Simulation summary

[r2SCAN] zinc-blende AlP in F-43m, Au on Al's site (remark: the spin is unsure; this charge state isn't settled): local moment on the Au atom (charge +1, in its PAW sphere) = 0.18 μB